Formula	Symmetry	System	Method	Remark	Result
amorphous In-Ga-Zn oxide (In:Ga:Zn = 3:1:1)	-	In atom (bonded to 6 O; 3.73 Å from the defect) at an O vacancy (charge 0; the missing O was bonded to 2 In and 2 Zn; nearest metals In at 1.8 Å, Zn at 2.0 Å, Zn at 2.1 Å, In at 2.4 Å and Zn at 3.2 Å)	DFT-r2SCAN	not checked against measurements; a learned potential made the glass; with the core hole its sign may differ	ΔE_B(In 1s, initial state) with respect to the pristine-film In average 0.16 eV; defect-induced initial-state shift in the In 1s binding energy of the same atom -0.06 eV
wurtzite-structure GaN with 8.33% of its cation sites occupied by La	-	stress-free, Ga44La4N48 SQS supercell, one configuration	DFT (LDA)	not checked against measurements	cell length a 3.222 Å; c-axis length 5.208 Å
α-quartz SiO2(0001) with 9.7 geminal silanols per nm²	-	etch step (*O)2Si(OH)2 + HF(g) → (*O)SiF(OH)2 + *OH (HF breaking the Si-O back bond, with a neighbouring group of the surface as the proton's relay), 1.44 nm² cell	transition-state theory on ωB97M-V//r²SCAN+rVV10 with a CCSD(T) cluster correction	r2SCAN+rVV10 missed its lab check on barriers; a higher saddle may lie on the way	base-10 logarithm of the forward rate per unoccupied site in s⁻¹, from the gas at 1 Torr, 25 °C -22.3; base-10 logarithm of the forward rate per unoccupied site in s⁻¹, from the gas at 1 Torr, 250 °C -11.9; base-10 logarithm of the forward rate per unoccupied site in s⁻¹, from the gas at 1 Torr, 600 °C -6.3; log10 of the rate coefficient in s⁻¹ for crossing the activation barrier from the adsorbed state, 25 °C -19.1; log10 of the rate coefficient in s⁻¹ for crossing the activation barrier from the adsorbed state, 250 °C -5.8; log10 of the rate coefficient in s⁻¹ for crossing the activation barrier from the adsorbed state, 600 °C 1.3
α-Al2O3	No. 167	defect pair of the oxygen self-interstitial and the oxygen self-interstitial, charge +1, spin 1/2, about C1 symmetry, nucleus: O with 1 O at 1.39 Å and 2 Al at 1.79 to 1.84 Å, part of the defect, 3.36 Å from the atom with the most spin	DD-PBE0 on HSE06 geometries	-	¹⁷O A_iso -0.42 MHz; ¹⁷O dipolar hyperfine coupling T (A∥ = a_iso + 2T) -2.36 MHz; C_Q(¹⁷O) -19.2 MHz; ∫(ρ↑ − ρ↓) dV over the atom's Voronoi cell 0.003 electrons
(100)-oriented TiN with a clean surface	-	removal of one surface atom as Ti(g), simulation cell with a 0.71 nm² cross-section parallel to the surface	r²SCAN+rVV10	not checked against measurements; an upper bound	removal energy at the easiest site found, with any ligands taken from the surface 8.52 eV
the gas-phase dissociative ionization e⁻ + GeF4(PMe3) → GeF3(PMe3)⁺ (as loosely held pieces) + F + 2 e⁻	-	-	r²SCAN-D4//ωB97X-D3(BJ)	not checked against measurements	thermodynamic threshold energy at 0 K 10.58 eV
amorphous In-Ga-Zn oxide (In:Ga:Zn = 2:1:2)	-	O atom (bonded to 1 In and 2 Zn; 3.00 Å from the defect) at interstitial H (charge -1; as a hydroxyl; nearest metals Zn at 2.4 Å, Zn at 2.4 Å, Zn at 2.6 Å, In at 2.9 Å and In at 3.0 Å)	DFT-r2SCAN	such values missed their lab check; a learned potential made the glass; it may ionize in a larger cell; metals trap two of the electrons, and in HSE06 such forms are almost never as stable as charge +1; includes a lasting rearrangement of the glass	¹⁷O quadrupole coupling constant (C_Q) 4.89 MHz; η (EFG) 0.76
the gas-phase dissociation GaCl2(NH3) → GaCl2 + NH3	-	-	ωB97M-V//ωB97X-D3(BJ)	not checked against measurements	D_0 0.92 eV
zinc blende AlN with Sc on 25% of the cation sites	-	stress-free, one quasi-random Al36Sc12N48 cell	HSE06 on r²SCAN+rVV10 geometries	not checked against measurements	relative energy (wurtzite phase = 0) 103.7 meV per formula unit
the reactant complex of the gas-phase ligand exchange AlF3 + Al(CH3)3 → Al(CH3)F2 + Al(CH3)2F	-	singlet	ωB97X-D3(BJ)	-	length of the Al–F bond that is cleaved in the reaction 1.66 Å; bond order (Mayer) of the Al–F bond broken on going from reactants to products 1.08; length of the Al–C bond that is cleaved in the reaction 1.99 Å; bond order (Mayer) of the Al–C bond broken on going from reactants to products 0.90; Al-C internuclear distance for the bond formed in going from reactants to products 2.23 Å; MBO(Al–C) for the bond formed during the reaction 0.46
amorphous InGaZnO4	-	Ga atom (with a share of the trapped electrons; neighbours O at 1.86, 1.89 and 1.91 Å; nearest metal Ga at 2.53 Å; 1.38 Å from the defect) at an O vacancy (charge 0; the missing O was bonded to 2 Ga and 1 Zn; nearest metals Ga at 1.4 Å, Ga at 1.5 Å, Zn at 2.8 Å, In at 2.9 Å and In at 3.4 Å)	LAK ΔSCF on r²SCAN geometries	not checked against measurements; a learned potential made the glass; includes a lasting rearrangement of the glass	Ga 2p core-level binding energy shift relative to the Ga average in the defect-free film -0.60 eV
neutral Mo atom interacting with a second neutral Mo atom in vacuum	-	zero of energy at infinitely separated atoms, lowest electronic state obtained	scalar-relativistic MP2	not checked against measurements; less sure, as one determinant describes the pair poorly	pair interaction energy at an interatomic distance of 1 Å 176.6 eV; pair interaction energy at an interatomic distance of 1.1 Å 102.6 eV; pair interaction energy at an interatomic distance of 1.2 Å 58.02 eV; pair interaction energy at an interatomic distance of 1.3 Å 30.60 eV
diamond cubic Si	-	interstitial gold, net charge +1 per defect, number density 1 x 10^20/cm^3, scattering by free charge carriers excluded	PBEsol (partly with r²SCAN force constants) + T-matrix and Boltzmann transport	the same calculation in r2SCAN missed its lab check on dopants that give free carriers; from a small supercell, whose images affect the defect strongly; rough, as an atom is too loosely held to be harmonic	κ_ph at 300 K for a 20 nm phonon-boundary scattering length 10.8 W/m-K; κ_ph at 300 K for a 100 nm phonon-boundary scattering length 18.5 W/m-K; κ_ph at 300 K for a 1000 nm phonon-boundary scattering length 25.4 W/m-K
first-formed intermediate in the aqueous reaction of HCl with the TiO2 model cluster Ti(OH)3-OTi(OH)3 that cleaves the titanium–oxygen bond	-	3 further explicit waters, etchant at 1 mol/L, its parts already together, a path on which the metal first binds the new group; at this point: with the bond whole and a new group other than water on the metal	ωB97M-V/SMD//B3LYP-D4	-	Wiberg bond order (WBO) of the titanium–oxygen bond to the leaving group 0.91; intrinsic atomic orbital partial charge on the central titanium atom 1.43 e; charge of the departing O atom in the intrinsic atomic orbital basis -0.71 e; Wiberg index of the Ti–Cl bond just formed 0.60
CH2OH(ads) → HCHO(ads) + H(ads) on the Co(0001) surface	-	-	optB88-vdW//rev-vdW-DF2	not checked against measurements	ΔE of reaction with adsorbates at infinite separation -0.46 eV
amorphous ternary oxide containing gallium and zinc in a mole ratio of 5 to 1	-	Ga atom (bonded to 5 O; 2.75 Å from the defect) at an O vacancy holding one H (charge -1; as H on metal; the missing O was bonded to 3 Ga; nearest metals Ga at 1.5 Å, Ga at 1.7 Å, Ga at 2.1 Å, Ga at 3.2 Å and Ga at 3.4 Å)	LAK on r²SCAN geometries	such values missed their lab check; a learned potential made the glass; metals trap two of the electrons, and in HSE06 such forms are almost never as stable as charge +1	gallium-71 quadrupolar coupling C_Q 19.0 MHz
reaction Ru(cod)(CO)3(g) + 2 CH3CH2OH(g) → Ru(s) + 2 CH3CHO(g) + 4 C2H4(g) + 3 CO(g)	-	cod: 1,5-cyclooctadiene	optB88-vdW//rev-vdW-DF2	this method missed its lab check, putting depositions too far uphill	ΔE_el for the reaction 5.30 eV; Δ_rG at 200 °C, p_i = 1 bar for every gas -0.06 eV; Δ_rG at 300 °C, p_i = 1 bar for every gas -1.05 eV; Δ_rG at 400 °C, p_i = 1 bar for every gas -2.02 eV
polar orthorhombic (Pca21) HfO2 with Sc on 6.25% of the cation sites, compensating vacancies on 1.56% of the O sites and uncompensated vacancies on 3.12% of the O sites	-	stress-free, one quasi-random Hf30Sc2O61 cell, uniform polarization reversal through the tetragonal structure	DFT-r2SCAN	not checked against measurements	polarization switching barrier 64.9 meV per formula unit; energy of the polarization-reversed state with respect to the starting state, for a fixed dopant arrangement 14.6 meV per formula unit; P_s along c (ΔP/2) 48.1 μC/cm²
charge-compensated Y/Ti co-doped polar orthorhombic Hf0.5Zr0.5O2 (Pca2_1) with Y on 12.5% and Ti on 6.25% of cation sites and vacancies on 3.12% of O sites	-	fully relaxed, one Hf13Zr13Y4Ti2O62 special quasirandom structure (SQS), single-domain, x_1 along the long axis and x_3 along P, with P referenced to fluorite	DFT (LDA)	not checked against measurements; the polar phase is strongly distorted	second-order elastic constant C11 356 GPa; second-order elastic constant C22 400 GPa; second-order elastic constant C33 393 GPa; second-order elastic constant C23 138 GPa; second-order elastic constant C13 120 GPa; second-order elastic constant C12 152 GPa
GaN (wurtzite), Zn content 4.17% and Nb content 2.08% of cation sites	-	stress-free, Ga45Zn2NbN48 SQS supercell, one configuration	DFT-r2SCAN	not checked against measurements	electromechanical coupling coefficient k_t² 1.5 %
amorphous ternary oxide containing indium and gallium in a mole ratio of 3 to 1	-	In atom (bonded to 5 O; 2.72 Å from the defect) at interstitial H (charge -1; as a hydroxyl; nearest metals In at 2.5 Å, In at 2.7 Å, In at 2.7 Å, In at 2.7 Å and In at 2.8 Å)	HSE06 on r²SCAN geometries	such values missed their lab check, which had only other elements; a learned potential made the glass; it may ionize in a larger cell; metals trap two of the electrons, and in HSE06 such forms are almost never as stable as charge +1	indium-115 quadrupolar coupling C_Q 290 MHz
silicon dangling bond with three oxygen back bonds near the interface between SiO2 and Si(001) (model 3)	-	3.6 Å into the amorphous SiO2 from interface 2, total charge +1, reaction: Si-H + H on an anion → bare Si + H2	DFT-r2SCAN	one path at one site in one model; the same calculation in HSE06 missed its lab check	energy barrier from the initial state to the transition state 0.65 eV; activation energy of the reverse reaction 0.31 eV; ΔE = E_final − E_initial 0.34 eV
polar orthorhombic (Pca21) ZrO2 with S on 3.12% of the anion sites	-	stress-free, Zr32O62S2 cell, single domain, axis 1 the long one and 3 along the polarization as counted from fluorite	DFT-HSE06	not checked against measurements	second-order elastic constant C44 77 GPa; second-order elastic constant C55 83 GPa; second-order elastic constant C66 120 GPa
gaseous IrBr(CO)3	-	name: bromotricarbonyliridium	binary-encounter-Bethe (BEB) theory on Hartree-Fock orbitals with an ωB97M-V threshold	not checked against measurements; Hartree-Fock's electronic state may differ from DFT's	total electron-impact ionization cross section Q_ion(70 eV) 16.4 Å²; total electron-impact ionization cross section Q_ion(100 eV) 16.4 Å²; total electron-impact ionization cross section Q_ion(200 eV) 13.5 Å²; total electron-impact ionization cross section Q_ion(500 eV) 8.21 Å²; total electron-impact ionization cross section Q_ion(1000 eV) 5.05 Å²
monoclinic HfO2	-	interstitial gold, charge +2, spin 1/2, about Ci symmetry, nucleus: Hf with 7 O at 2.02 to 2.32 Å, 3.32 Å from the atom with the most spin, mean of 2 alike	PBEsol on HSE06 geometries	hardly checked against measurements for such a metal; this charge is never the stable one; the isotropic part lacks core polarization	¹⁷⁷Hf isotropic hyperfine parameter a_iso -3.15 MHz; b(¹⁷⁷Hf) in A∥ = a + 2b -0.09 MHz
YCoAl2	Cmcm	r2SCAN structure, axes a < c < b	DFT-r2SCAN	-	mean Fermi velocity v_F 3.71 ×10⁵ m/s
Al in place of Hf at the 180° domain wall on (010) in polar orthorhombic (Pca21) Hf0.5Zr0.5O2	-	with the tetragonal pattern kept and the polar layers in register, cations ordered in planes that alternate along c, at -2% biaxial strain across the polar axis, charge -1, defect at (0, 0, 0) of the non-polar parent's cell, one defect per 53 Å² of wall	r²SCAN on r²SCAN+rVV10 geometries	not checked against measurements; the periodic cell distorts the wall's potential step; uncorrected for its images' field, which can attract the wall	energy difference between the two domains (absolute value) 0.017 eV
Σ39 (752)[-111] symmetric tilt grain boundary in bcc W	-	-	LAK + Landauer transport	the same calculation in r2SCAN missed its lab check	area-specific resistance 1.70 fΩ m²; average reflection probability R 55.1 %; Landauer conductance per unit area 0.3242 ×10¹⁵ S/m²
zinc-blende AlAs	-	lithium substitutional on aluminum, charge state -2, free-carrier scattering neglected, defect concentration 1 × 10²⁰ cm⁻³, T = 300 K, RTA	PBEsol (partly with r²SCAN force constants) + T-matrix and Boltzmann transport	the same calculation in r2SCAN missed its lab check on dopants that give free carriers; the defect's scattering is probably a little low; the change in the bonds probably reaches beyond the atoms calculated	frequency below which phonons carry 50% of the heat 1.4 THz; mean free path below which phonons carry 50% of the heat 440 nm
SiHCl2 adsorbed on the Si-terminated C54-TiSi2(111) surface precovered with 8.8 Si atoms/nm²	-	1.36 nm² of surface per periodic cell	rev-vdW-DF2	-	net Bader charge of the adsorbate -0.03 e; change in work function due to adsorption -0.01 eV; highest unscaled harmonic adsorbate frequency ω_max 2167 1/cm
carbon at the Σ11 (332)[1-10] symmetric tilt boundary of body-centered cubic Mo	-	solute concentration at the boundary of 1 atom/0.93 nm²	RPBE	only its sign in r2SCAN was checked against measurements	Rice-Wang embrittlement energy per solute atom, signed negative for embrittlers and positive for cohesion enhancers, solute at its lowest-energy site on either fracture surface 0.59 eV
zinc-blende BP	-	magnesium substitutional on boron, net charge -1 per defect, number density 1 x 10^20/cm^3, scattering by free charge carriers excluded	PBEsol (partly with r²SCAN force constants) + T-matrix and Boltzmann transport	the same calculation in r2SCAN missed its lab check on dopants that give free carriers	average phonon-defect scattering rate at 1.5 THz 0.19 ns⁻¹; average phonon-defect scattering rate at 2 THz 0.68 ns⁻¹; average phonon-defect scattering rate at 3 THz 8.0 ns⁻¹; average phonon-defect scattering rate at 4 THz 330 ns⁻¹; average phonon-defect scattering rate at 6 THz 130 ns⁻¹; average phonon-defect scattering rate at 8 THz 140 ns⁻¹